DFT results

B2LaNRh2 [I4/mmm, #139] | DFT-r2SCAN | mean ε2 over 800–2500 nm (interband only, no Drude term) 5.6
AlAuN2Zr4 [P-6m2, #187] | DFT-r2SCAN | mean ε2 over 800–2500 nm (interband only, no Drude term) 34
Ba2YMg2Bi4 [C2/m] | r2SCAN+rVV10 | mean ε2 over 800–2500 nm (interband only, no Drude term) 3.3
Nb3PSe3 [P63/m, #176] | DFT-r2SCAN | mean ε2 over 800–2500 nm (interband only, no Drude term) 21
GeHf2Rh5 [Pbam, #55] | DFT-r2SCAN | mean ε2 over 800–2500 nm (interband only, no Drude term) 26
CTiV [I-42d, #122] | DFT-r2SCAN | mean ε2 over 800–2500 nm (interband only, no Drude term) 32
Ca2Ge2Ir [P4/mbm, #127] | DFT-r2SCAN | mean ε2 over 800–2500 nm (interband only, no Drude term) 14
MoNi [Cmcm, #63] | DFT-r2SCAN | mean ε2 over 800–2500 nm (interband only, no Drude term) 52
Ge2TeZr5 [I4/mcm, #140] | DFT-r2SCAN | mean ε2 over 800–2500 nm (interband only, no Drude term) 32
HfTiSi2As2 [P4mm] | DFT-r2SCAN | mean ε2 over 800–2500 nm (interband only, no Drude term) 17
Ga2Zn4Zr3 [C2/m, #12] | DFT-r2SCAN | mean ε2 over 800–2500 nm (interband only, no Drude term) 22
Sr2RuIrSi2 [P-4m2] | DFT-r2SCAN | mean ε2 over 800–2500 nm (interband only, no Drude term) 16
Cu4GaSi3Th2 [P-4m2, #115] | DFT-r2SCAN | mean ε2 over 800–2500 nm (interband only, no Drude term) 30
MoPt4Rh4 [I4/mmm, #139] | DFT-r2SCAN | mean ε2 over 800–2500 nm (interband only, no Drude term) 90
Mg2IrSi [P63/mmc] | DFT-r2SCAN | mean ε2 over 800–2500 nm (interband only, no Drude term) 8.1
Ba2Pd6SbSn [C2/m, #12] | DFT-r2SCAN | mean ε2 over 800–2500 nm (interband only, no Drude term) 24
GeTeTi [P4/nmm, #129] | r2SCAN+rVV10 | mean ε2 over 800–2500 nm (interband only, no Drude term) 16
Sc2Zn3Ga2 [C2/m] | DFT-r2SCAN | mean ε2 over 800–2500 nm (interband only, no Drude term) 29
MgNbRh2 [I4/mmm, #139] | DFT-r2SCAN | mean ε2 over 800–2500 nm (interband only, no Drude term) 30
O8Tc2Yb [P-3m1, #164] | r2SCAN+rVV10 | mean ε2 over 800–2500 nm (interband only, no Drude term) 3.7
LaPt [Cmcm, #63] | DFT-r2SCAN | mean ε2 over 800–2500 nm (interband only, no Drude term) 14
CaScPt2Al [I-4m2] | DFT-r2SCAN | mean ε2 over 800–2500 nm (interband only, no Drude term) 24
AlGe2Sc3 [Immm, #71] | DFT-r2SCAN | mean ε2 over 800–2500 nm (interband only, no Drude term) 21
BHf6P2 [P-62m, #189] | DFT-r2SCAN | mean ε2 over 800–2500 nm (interband only, no Drude term) 28
BiPd5Sn [P4/mmm, #123] | DFT-r2SCAN | mean ε2 over 800–2500 nm (interband only, no Drude term) 44
Pt5Zn [Cmmm] | DFT-r2SCAN | mean ε2 over 800–2500 nm (interband only, no Drude term) 71
AuCTaTi2 [P4/mmm, #123] | DFT-r2SCAN | mean ε2 over 800–2500 nm (interband only, no Drude term) 23
GePtSc [P63mc, #186] | DFT-r2SCAN | mean ε2 over 800–2500 nm (interband only, no Drude term) 14
HfIn4Zr5 [P4/mmm, #123] | DFT-r2SCAN | mean ε2 over 800–2500 nm (interband only, no Drude term) 27
Al2RuZr6 [P-62m, #189] | DFT-r2SCAN | mean ε2 over 800–2500 nm (interband only, no Drude term) 39
Cu2AgZn [Pmmn] | DFT-r2SCAN | mean ε2 over 800–2500 nm (interband only, no Drude term) 19
Ge2Ir4La [P42/mnm, #136] | DFT-r2SCAN | mean ε2 over 800–2500 nm (interband only, no Drude term) 24